HSE06-D3(BJ)//r2SCAN+rVV10 run on (101) surface of α-cristobalite SiO2 with 4.9 chlorine atoms per square nanometer, etch step (*O)2SiCl2 + HCl(g) → (*O)SiCl3 + *OH (HCl breaking the Si-O back bond; once the site has reacted with 1 HCl), 1.63 nm² cell (remark: r2SCAN+rVV10 missed its lab check on barriers) finished: E(TS) − E(adsorbed reactants) = 1.60 eV, transition-state energy minus the sum of the isolated reactant energies = 1.45 eV, reverse activation energy = 0.52 eV, effective activation energy Ea,eff (greatest rise from any state to any later state) = 1.60 eV
RPBE//r2SCAN+rVV10 run on germanium (100) surface in the 2×1 reconstruction with one hydrogen atom at each end of every dimer, etch step (*Ge)2(*GeH)Ge• + CF4(g) → (*Ge)2(*GeH)GeF + CF3(g) (the dangling bond taking F from CF4), 1.28 nm² cell (remark: r2SCAN+rVV10 missed its lab check on barriers; semilocal DFT tends to lower or remove radicals' barriers) finished: E(TS) − E(adsorbed reactants) = 1.19 eV, transition-state energy minus the sum of the isolated reactant energies = 1.36 eV, reverse activation energy relative to the adsorbed products = 0.51 eV, overall barrier height (greatest energy of any state above any preceding one, desorption steps included) = 1.36 eV